Simulation summary

When monoclinic Li2Fe2OSe3 (space group Pc, No. 7) is calculated with r2SCAN, the average volume per atom is 19.8 A^3/atom.
We ran r2SCAN on orthorhombic MoP (space group Pnma, No. 62) and found that its enthalpy of formation is -0.61 eV per atom.